Simulation summary

Compound; Space group; Theory; Result
Zr2TaFe; P4mm; r2SCAN; "PDOS(EF) of zirconium 4d orbitals per eV per atom of Zr 0.85; PDOS(EF) of tantalum 5d orbitals per eV per atom of Ta 0.54; PDOS(EF) of iron 3d orbitals per eV per atom of Fe 0.50"
MnAgZn₃; Cmcm, orthorhombic; r2SCAN; "PDOS(EF) of manganese 3d orbitals per eV per atom of Mn 0.41; PDOS(EF) of silver 4d orbitals per eV per atom of Ag 0.026; PDOS(EF) of zinc 3d orbitals per eV per atom of Zn 0.005"